Experimentally, unstrained TaAl3 (I4/mmm) has a density of 7.02 g/cm³ (given as specific gravity). Experimentally, unstrained TaAl3 (TiAl3 type (DO22), I4/mmm) has a = 3.85 Å. PBEsol gives D022 TaAl3 (-3.6% biaxial strain in the (110) plane) a lattice constant a of 3.786 Å, a lattice constant c of 8.195 Å, a density of 7.413 g/cm³, a mean distance to the nearest neighbour of 2.610 Å, a shortest distance from Ta to its first shell of neighbours of 2.610 Å and a longest distance from Ta to its first shell of neighbours of 2.789 Å.

PBEsol predicts that zinc-blende CdS (+4.5% biaxial strain in the (001) plane, other dimensions held) has a lowest optical phonon at the zone centre (negative if imaginary) of 192.9 cm⁻¹.

PET-OMat-S (machine-learned potential) predicts that NiAgIn2 (Fm-3m) has an elastic constant C44 of 20.59 GPa, a Poisson's ratio (Hill average) of 0.409, a longitudinal speed of sound in a polycrystal of 3.333 km/s, a transverse speed of sound in a polycrystal of 1.308 km/s and an elastic Debye temperature of 168.1 K.

PBEsol predicts that B3 AlP has a volume of 20.4 Å³ per atom.